We ran DFT-r2SCAN on hexagonal Ba5Pu3O12 (P-62m) and found that its total magnetic moment per atom is 0.50 μB per atom.

We ran r²SCAN+U on monoclinic Na2PbPuI8 (P2/m) and found that its total magnetic moment per atom is 0.00 μB per atom.

We ran DFT-r2SCAN on monoclinic AgZr(BO3)2 (C2/c) and found that its total magnetic moment per atom is 0.00 μB per atom.

When monoclinic TlTi5Se8 (C2/m) is calculated with DFT-r2SCAN, the total magnetic moment per atom is 0.28 μB per atom.

When monoclinic PbGa2NpCl8 (P2/m) is calculated with r²SCAN+rVV10, the total magnetic moment per atom is 0.00 μB per atom.

When tetragonal CoRuRh2 (P4/mmm) is calculated with DFT-r2SCAN, the total magnetic moment per atom is 0.65 μB per atom.

We ran DFT-r2SCAN on tetragonal Y2Ni3IrAs4 (P-4m2) and found that its total magnetic moment per atom is 0.00 μB per atom.

When tetragonal VPd14Sn (P4/mmm) is calculated with DFT-r2SCAN, the total magnetic moment per atom is 0.07 μB per atom.